DFT results

compound  system  method  remark  stable defect charge at EF − EV = 0, with EV that of a-ZrO2 [e]  stable charge q with the Fermi energy at the amorphous ZrO2 conduction-band edge [e]
oxygen vacancy (V_O) close to the interface between amorphous ZrO2 and amorphous SiO2  5.6 Å into the amorphous SiO2 from interface 2, at a site bonded to 2 Si  HSE  one site in one model; shallow levels aren't counted; includes a wider rearrangement of the stack  2  0.00
an O vacancy with added H near the interface of amorphous ZrO2 on amorphous Al2O3  0.6 Å into the amorphous ZrO2 from interface 1  HISS  one site in one model; shallow levels aren't counted; the passivant doesn't stay bonded at the defect; a nearby site is lower; a lower state of another sort isn't counted; includes a wider rearrangement of the stack; its depth differs with its charge  3  -1